Pt2AgZn2 (100) (No. 127), 11.0 Å thick film by PBEsol -> computed E_gap 0.0 eV
MgLaCdIn (No. 216) by PBEsol -> cell volume per atom 25 Å^3/atom
CoNi3Cu2 (100) (No. 31), 6.2 Å thick film by PBEsol -> near-Fermi-level density of states (DOS, window half-width ≈ 0.2 eV) 1.211 states/eV per atom, spin polarization near the Fermi level -70.25 %, largest on-site spin moment 1.949 μB
Mg2Y3Au3In (Cm) by r2SCAN+SOC -> near-Fermi-level density of states (DOS, window half-width ≈ 0.4 eV) 0.606 states/eV per atom